| Compound | Space group | Theory | Formation energy [eV per atom] |
|---|---|---|---|
| Rb4NaTa5O15 | Pm | r²SCANh | -2.84 |